Simulation summary

fluorite-type CoSi2 (space group Fm-3m, #225), tin-on-silicon substitution, 1 in every 16 substituted | r2SCAN meta-GGA | substitution energy E_sub: 1.82 eV